Formula	Space group	System	Method	Remark	Magnetic moment per atom [μB/atom]	lab value
PtSe4V	P-3m1	-	DFT (LDA)	-	0.20	-
Mn6Pt5Co	Pmmm	-	DFT-PBE	-	2.20	-
BrClH4NiO2	Cm	-	MS2	-	0.22	-
AsEuPZn2	P3m1	+3.6% shear deformation between [11-20] and [1-100]	DFT-PBE	-	1.39	-
CuSO4	F-43m	-	DFT (LDA)	-	0.17	-
Ba2RuNbO6	P4/mmm	+3% biaxial strain in the (110) plane, other dimensions held	DFT (LDA)	-	0.09	-
ClKPTi	R3m	-	DFT-PBE	-	0.25	-
InN4V3	Pm-3m	-	DFT (r2SCAN)	not the ground state	0.66	-
Co2B	I4/mcm	+3% biaxial strain in the (001) plane	LDA (VWN)	-	0.52	unstrained Co2B (I4/mcm): saturation moment per atom = 0.507 μB (printed per 3d atom)
Ba2CuS3	P-6	external pressure of 1.5 GPa	DFT-PBE	-	0.16	-
Co2Ti	Fd-3m	fixed ZrCo2 cell	DFT (r2SCAN)	doubtful	0.70	-
MoReS4	P-6m2	external pressure of 3 GPa	rev-vdW-DF2	-	0.00	-
GeNiSe2	P4mm	fixed PbGeSe2 cell	optB86b-vdW	-	0.27	-
BaCuCoAs2	F222	-	DFT-PBEsol	-	0.00	-
PrBiTe2Cl2	P4mm	-	HSE03	-	0.33	-
Co3Ge2Nb3Si	P-62m	-	DFT-PBE	-	0.18	-
O4TiV	I-4m2	uniaxial [001] strain of +1%	PBE+U	-	0.17	-
Eu2Os2PtGa10	P4/mbm	-	PBE+U	-	0.00	-
NbSe4V	-	free-standing 2D crystal	DFT-PBEsol	-	0.20	-
calcite-type CMnO3	-	(10-10)-plane biaxial strain: -1.5%, cell clamped out of plane	SCAN	-	0.00	-
Ge2TiSbTe5	P3m1	-2% uniaxial strain along [11-20]	rev-vdW-DF2	-	0.11	-
Ca2O8SrV2	R-3m	-	PBE+U	-	0.00	-
Fe2PtPd3Ni2	Amm2	on the lattice of Fe2CoPd3Ni2	vdW-DF2	-	1.13	-
CdCs6NiO2	P-6m2	-	DFT (r2SCAN)	-	0.00	-